First-principles data

compound	space group	system	method	volume [Å³/atom]
NaCaAt3	P63/mmc	at 2 GPa	optB88-vdW	42.3